Simulation summary

formula; symmetry; functional; result
CrCo2GaC; #123; r²SCAN; "field gradient Vzz (Cr) -10.6 ×10²¹ V/m²; field gradient's asymmetry (Cr) 0.00; quadrupole coupling size (Cr) 38.5 MHz; highest NQR line (Cr) 19.2 MHz; field gradient Vzz (Co) 4.67 ×10²¹ V/m²; field gradient's asymmetry (Co) 0.52"
La2AgInSe5; #62; r2SCAN+rVV10; "mean Bader charge (Ag) 0.25 e; mean Bader charge (La) 1.85 e; mean Bader charge (In) 1.23 e; mean Bader charge (Se) -1.03 e"
SrAg2GeSe2S2; #5; r²SCAN; "mean Bader charge (Ag) 0.35 e; mean Bader charge (Sr) 1.59 e; mean Bader charge (Ge) 1.23 e; mean Bader charge (Se) -0.81 e; mean Bader charge (S) -0.94 e"
Ca(N3)2·2H2O; #14; r2SCAN+rVV10; mean electron mass 6.10 m_e